La2Rh4ZnGe3 in P-4m2, neutral Rh-on-Ge antisite defect (Rh_Ge) (5-fold site), 30 atoms per supercell, pure elements as reference
functional: PET-OMAD-S (machine-learned potential)
ΔEf: 1.98 eV